First-principles data

Ga substituting for Sn (site 3 of 6) in Sn6Ge3Si5 (space group Cm) (1 in 18) was studied in hybrid DFT (HSE06), where its calculated occupied-unoccupied gap equals 0.000 eV. Within HLE17, Ti_Fe in epsilon-FeSi (with 6.25% titanium) (remark: doubtful) is found to have a calculated occupied-unoccupied gap of 0.000 eV. N_S in Pd3AgS4 (space group P42/m) (1 of 16 replaced) was studied in hybrid DFT (HSE06), where its calculated occupied-unoccupied gap equals 0.000 eV. Neutral V_Si (site 1 of 7) in Si13C (space group Imm2) (28-atom simulation cell) was studied in DFT (PBEsol), where its calculated occupied-unoccupied gap equals 0.000 eV. Al_Ga (site 6 of 6) in Ga6NP2As3 (space group Pm) (1 of 12 replaced) was studied in r²SCAN+rVV10+SOC, where its calculated occupied-unoccupied gap equals 0.000 eV. Within HISS, Ir_Ti in ilmenite-type ZnTiO3 (with 12.5% iridium) is found to have a calculated occupied-unoccupied gap of 2.631 eV, a net spin magnetization integrated over the cell of 1 Bohr magnetons and a maximum local spin moment of 0.632 Bohr magnetons. Within hybrid DFT (HSE06), neutral V_Fe in Fe3Sn7 (space group Im-3m) (40-atom simulation cell) is found to have a calculated occupied-unoccupied gap of 0.000 eV. Neutral F_i in TlFeF6 (space group R-3) (32-atom simulation cell) was studied in DFT (PBEsol), where its calculated occupied-unoccupied gap equals 0.297 eV. Cd substituting for Ag in Ag3AsO4 (space group R3c) (1 in 12) was studied in vdW-DF-cx, where its calculated occupied-unoccupied gap equals 0.000 eV. Within HISS, P_Se in MgSe (space group P42/mnm) (1 of 16 replaced) is found to have a calculated occupied-unoccupied gap of 2.034 eV, a net spin magnetization integrated over the cell of 1 Bohr magnetons and a maximum local spin moment of 0.507 Bohr magnetons. S_Te (site 4 of 5) in Sn3Ge4Se2Te5 (space group Cm) (with 6.67% sulfur) was studied in DFT (LDA), where its calculated occupied-unoccupied gap equals 0.038 eV. Within r²SCAN-L, Sn_P (next to 1 B) in Ga2B3P5 (space group Imm2) (1 of 15 replaced) is found to have a calculated occupied-unoccupied gap of 0.000 eV. Within M06, a neutral Cu interstitial in RuGaF6 (space group R-3) (32-atom cell) is found to have a calculated occupied-unoccupied gap of 0.776 eV, a net spin magnetization integrated over the cell of 3 Bohr magnetons and a maximum local spin moment of 0.900 Bohr magnetons. C_N in ZnAlNO (space group Pca21) (1 of 8 replaced) was studied in r²SCAN+D3(BJ), where its calculated occupied-unoccupied gap equals 0.917 eV. Hf_Zr (site 1 of 2) in ZrPdAs (space group P63/mmc) (1 of 16 replaced) was studied in hybrid DFT (HSE06), where its calculated occupied-unoccupied gap equals 0.132 eV. Neutral V_P (site 3 of 6) in ordered NbAs0.25P0.75 (space group Pm) (32-atom simulation cell) was studied in hybrid DFT (HSE06), where its calculated occupied-unoccupied gap equals 0.000 eV.